Computed values

DFT (r2SCAN) run on (201) orthorhombic Mo2NiPt surface (space group Pmma), no spin finished: specific surface energy = 2.6 J m-2